DFT results

| Compound | System | Theory | Remark | E_ZPE [eV] |
|---|---|---|---|---|
| gaseous MnCp(CO)(NCMe)⁺ | sextet, cation of: (acetonitrile)(carbonyl)(cyclopentadienyl)manganese | ωB97X-D3(BJ) | a ground state's spin is unsure | 3.754 |
| gaseous MgCpCl⁺ | doublet, cation of: chloro(cyclopentadienyl)magnesium | ωB97X-D3(BJ) | - | 2.241 |
| gaseous TeCl(NHtBu) | name: (tert-butylamido)chlorotellurium | ωB97X-D3(BJ) | - | 3.820 |
| gaseous Sb(tBu)Cl2⁻ | doublet, anion of: (tert-butyl)dichloroantimony | ωB97X-D3(BJ) | - | 3.353 |
| gaseous PH2(hmds) | name: (bis(trimethylsilyl)amino)phosphine | ωB97X-D3(BJ) | - | 6.804 |
| gaseous Si(OMe)3(acac)⁺ | doublet, cation of: (acetylacetonato)trimethoxysilane | ωB97X-D3(BJ) | - | 6.605 |
| gaseous Mo(acac)3⁺ | triplet, cation of: tris(acetylacetonato)molybdenum | ωB97X-D3(BJ) | - | 9.300 |
| gaseous SbH2(OSiMe3) | name: dihydrido(trimethylsiloxo)antimony | ωB97X-D3(BJ) | - | 3.538 |
| gaseous Cu(thd)2⁺ | triplet, cation of: bis(2,2,6,6-tetramethyl-3,5-heptanedionato)copper | ωB97X-D3(BJ) | a ground state's spin is unsure | 15.457 |
| gaseous CoEt(CO)4⁺ | doublet, cation of: tetracarbonyl(ethyl)cobalt | ωB97X-D3(BJ) | - | 2.675 |
| gaseous Ge(OH)(iPr-amd)⁻ | doublet, rearranged, anion of: (N,N'-diisopropylacetamidinato)(hydroxo)germanium | ωB97X-D3(BJ) | the ion is at best metastable | 7.004 |
| gaseous Mo(vtms)(CO)4 | name: tetracarbonyl(vinyltrimethylsilane)molybdenum | ωB97X-D3(BJ) | a structure keeps a stray imaginary mode | 5.279 |
| gaseous HfCl3(hmds) | name: (bis(trimethylsilyl)amido)trichlorohafnium | ωB97X-D3(BJ) | - | 6.393 |
| gaseous CrO2(OH)(OiPr)⁻ | doublet, anion of: hydroxo(isopropoxo)dioxochromium | ωB97X-D3(BJ) | - | 3.221 |
| gaseous CrO2(NMe2)2 | name: bis(dimethylamido)dioxochromium | ωB97X-D3(BJ) | - | 4.701 |
| gaseous CrO2(OiPr)2⁺ | doublet, cation of: diisopropoxodioxochromium | ωB97X-D3(BJ) | the ion is at best metastable | 5.539 |